Crystal & Case & Method & Remark & Result \\
\hline
GaAs & interstitial Ti (Ti$_\text{i}$), charge +1, spin 3/2, about Td symmetry, nucleus: Ga with 4 As at 2.45 to 2.46 Å, 6.21 Å from the atom with the most spin, mean of 12 alike & r²SCAN on HSE06 geometries & the isotropic part lacks core polarization; in a test radical the isotropic part was over 25% off the all-electron value & gallium-69 contact hyperfine constant 3.21 MHz; ⁶⁹Ga anisotropic hyperfine parameter b (A∥ = a + 2b) 0.13 MHz \\
V_N–2F complex near the Al$_2$O$_3$/Al$_{0.25}$Ga$_{0.75}$N(0001) interface & 1.5 Å into the Al0.25Ga0.75N from interface 1, the Ga face, (0001), of Al0.25Ga0.75N against Al2O3 & DFT-r2SCAN & one site in one model; the defect moves or rebonds away from this site; includes a wider rearrangement of the stack; not checked against measurements & binding energy (positive if bound) relative to 2 separate atoms of interstitial F 5.1 Å into the Al0.25Ga0.75N (Fermi level at mid-gap of Al0.25Ga0.75N) 6.66 eV \\
the reaction Si3H8* + Cl* → SiH3SiH2SiH2* + HCl* on Si-terminated tetragonal MoSi2(112) precovered with 8.1 Cl per nm² & 1.24 nm² cell & harmonic transition-state theory on optB88-vdW//rev-vdW-DF2 & the same calculation in rev-vdW-DF2 missed its lab check on clean surfaces' barriers; the surface itself rearranges; the layer has a lower arrangement that the search missed; the barrier may be too high, as the path starts above the reactants' lowest state; the layer rearranges into a higher form than its reference, and a lower one may exist; may include a further rebuilding of the surface & base-10 logarithm of the per-site forward rate constant in s⁻¹ at 200 °C and unit coverages -10.6; base-10 logarithm of the per-site forward rate constant in s⁻¹ at 300 °C and unit coverages -6.5; base-10 logarithm of the per-site forward rate constant in s⁻¹ at 400 °C and unit coverages -3.7 \\
Si$_4$O$_5$N$_2$/Si(001) stack & Si atom (bonded to 1 H at 1.49 Å and 3 Si at 2.29 to 2.34 Å; bonded to the added H; 0.9 Å into the Si from the interface) at interstitial H (charge -1; 1.0 Å into the Si from the interface) in a stack & r²SCAN ΔSCF on HSE06 geometries & atoms' shifts narrowly missed their lab check; one small model of the interface; a bond of the stack has broken; the frozen core made Si's shifts 12% too large in test molecules & ΔBE (Si 2p, same atom, with defect minus without) -0.56 eV \\
bare (111)-oriented iridium surface & O atom (in C10H9Co2O4; bonded to C; O-C 1.14 Å; one of 2 alike) of reacted dicobalt hexacarbonyl tert-butylacetylene (split into C10H9Co2O4 (on Ir), 2 × CO (on Ir) and H (on Ir)), coverage 0.63 per nm² & PBEsol ΔSCF on r²SCAN+rVV10 geometries & its lab check passed, but had no case like this; other products may be lower; a charge-transfer final state, so the main line may lie higher & O 1s core-level binding energy relative to E$_F$ (calibrated against one experimental peak) 532.31 eV \\
4H-SiC & O-C pair (O$_\text{i}$–C$_\text{i}$), net spin 1 μB at charge +1 and 0 μB at charge 0 & HISS & such values missed their lab check & E(q = +1, R$_{eq}$ of q = 0) − E(q = +1, R$_{eq}$ of q = +1) 1.00 eV; Huang–Rhys factor in charge state +1, starting from the geometry of charge state 0 23; effective phonon energy at charge +1, +1/0 configuration coordinate 42 meV; E(q = 0, R$_{eq}$ of q = +1) − E(q = 0, R$_{eq}$ of q = 0) 0.67 eV; Huang–Rhys factor in charge state 0, starting from the geometry of charge state +1 11; effective phonon energy at charge 0, +1/0 configuration coordinate 54 meV \\
m-ZrO$_2$ & Sc-Sc pair (Sc$_\text{Zr}$–Sc$_\text{Zr}$), charge -1, spin 1/2, about C1 symmetry, nucleus: O with 2 Zr at 2.02 to 2.05 Å and 1 Sc at 2.15 Å, 2.76 Å from the atom with the most spin & DFT-HSE06 & this charge is never the stable one & isotropic hyperfine parameter a for ¹⁷O -2.84 MHz; anisotropic ¹⁷O hyperfine coupling constant b (A∥ = a + 2b) -3.68 MHz; e²qQ/h for ¹⁷O 0.70 MHz; quadrupole asymmetry parameter 0.40; spin density integrated over the atom's Voronoi cell 0.019 electrons; atomic s spin population ρ$_s$ (PAW sphere) 0.001 electrons \\
amorphous indium gallium oxide with an atomic In:Ga ratio of 1:5 & O atom (bonded to 1 In and 2 Ga at 1.84 to 2.11 Å), defect-free, quenched sample 5 & DFT-r2SCAN & such values missed their lab check; a learned potential made the glass & NQCC C_Q for ¹⁷O 4.13 MHz; η (EFG) 0.89 \\
ferroelectric orthorhombic HfO$_2$ & La incorporated on the Hf sublattice (La$_\text{Hf}$), charge +2, spin 3/2, about C1 symmetry, nucleus: O with 1 O at 2.08 Å, 2 Hf at 2.09 to 2.11 Å and 1 La at 2.31 Å, 5.19 Å from the atom with the most spin & DFT-HSE06 & a lower, rearranged state exists; the ground state is unsure; the defect's images may have set the spin's place; the electron may be partly the host's own & isotropic hyperfine parameter a for ¹⁷O -19.6 MHz; anisotropic ¹⁷O hyperfine coupling constant b (A∥ = a + 2b) -28.9 MHz; e²qQ/h for ¹⁷O -8.97 MHz; quadrupole asymmetry parameter 0.37; spin density integrated over the atom's Voronoi cell 0.527 electrons; atomic s spin population ρ$_s$ (PAW sphere) 0.011 electrons \\
NiCp2 adsorbed on Si(111), with one H on each top Si atom & coverage 0.87 per nm², intact & r²SCAN+rVV10 & - & closest nonbonded contact between adsorbate Ni and surface H 3.24 angstrom \\
a-InGaZnO (In:Ga:Zn = 2:3:1) & In atom (neighbours O at 2.10, 2.11, 2.14, 2.16, 2.31 and 2.37 Å; nearest metal In at 2.99 Å; 4.02 Å from the defect) at an O vacancy with one H 3.3 Å away (charge 0; as H on metal; the missing O was bonded to 2 In, 1 Ga and 1 Zn; the metals nearest to the vacant site are In at 1.9 Å, In at 2.0 Å, In at 2.6 Å, In at 2.8 Å and Ga at 3.4 Å) & LAK on r²SCAN geometries & a learned potential made the glass; this form is never the stable one in HSE06 & s contribution to the local spin moment in the PAW sphere 0.002 electrons; α minus β p-electron population in the atom's PAW sphere 0.000 electrons; d spin density integrated over the atom's PAW sphere 0.000 electrons \\
beta-Ga$_2$O$_3$ & Mg-In pair (Mg$_\text{Ga}$–In$_\text{Ga}$), charge +1, spin 1, on the Ga site with 6 O at a mean 2.00 Å and the Ga site with 6 O at a mean 2.00 Å, about C1 symmetry, nucleus: O with 2 Ga at 1.92 to 2.12 Å and 1 Mg at 2.15 Å, with the most spin & DFT-HSE06 & - & isotropic hyperfine parameter a for ¹⁷O -26.0 MHz; anisotropic ¹⁷O hyperfine coupling constant b (A∥ = a + 2b) -65.0 MHz; e²qQ/h for ¹⁷O -14.2 MHz; quadrupole asymmetry parameter 0.39; spin density integrated over the atom's Voronoi cell 0.884 electrons; atomic s spin population ρ$_s$ (PAW sphere) 0.013 electrons \\